DFT results

- Pmc21 InGaN2(100) [wurtzite (11-20)]/F-43m SiGe(110): r²SCAN+rVV10 with HSE06 band edges valence band step from the substrate to the film -1.31 eV, conduction band step from the substrate to the film -0.73 eV
- Hf5Ge3 in contact with SiGe(100): r²SCAN with HSE06 band edges n-type Schottky barrier 0.55 eV, p-type Schottky barrier 0.49 eV
- I4/mcm Nb5Ge3(211) on Fm-3m CaF2(111): r²SCAN+rVV10 with HSE06 band edges (remark: this method failed a lab check: a barrier's change between two metals on one substrate) n-type Schottky barrier 3.07 eV, p-type Schottky barrier 6.42 eV
- Pm-3m RuAl(111) on a P63/mmc MoS2(0001) substrate: r²SCAN+rVV10 d_min (film–substrate) 2.23 Å, interface dipole Δ -0.54 eV